Calculated properties

At the r2SCAN meta-GGA level, the zirconium monohydride–β-Ga$_{2}$O$_{3}$(001) interface shows an interfacial energy of -3.54 J m-2.
According to r2SCAN meta-GGA, the iridium oxide–CdZnTe$_{2}$(001) interface has an interfacial energy of -0.41 J m-2.